We ran r2SCAN-D4//ωB97X-D3(BJ) on gaseous Ta(NtBu)(NEtMe)2 (name: (tert-butylimido)bis(ethylmethylamido)tantalum) (remark: not checked against measurements) and found that its IE_v is 6.29 eV, its adiabatic ionization energy (AIE) including structural rearrangement of the cation is 5.55 eV, its vertical EA is 0.32 eV, its electron affinity E(optimized neutral) − E(optimized anion) is 0.43 eV and its E(neutral) − E(anion) at the anion's equilibrium geometry is 0.45 eV.